[HSE06] Ba4SrPbCa2Se6S2 in P1: mixing energy relative to Ba2SrCaSe3S and Ba2PbCaSe3S in the P1 structure = 0.457 meV per atom